Computed values

NbTaTi in P3m1, neutral Ta on the Nb site, 27-atom cell, from the pure elements by BEEF-vdW (remark: doubtful: it includes the strain energy of another functional's geometry) -> formation energy E_f 0.07 eV
Nb6SnPb in Pm-3 by DFT (r2SCAN) -> cell volume per atom 18.9 Å³/atom
AlGa4N2AsP2 in Pm by hybrid DFT (HSE06) (remark: doubtful: it includes the strain energy of another functional's geometry) -> formation energy per atom -0.30 eV per atom
C14 Laves phase Cu3Mg2Si by DFT (r2SCAN) -> mean density of states in a window of roughly ±0.4 eV centred on EF 0.218 states/eV per atom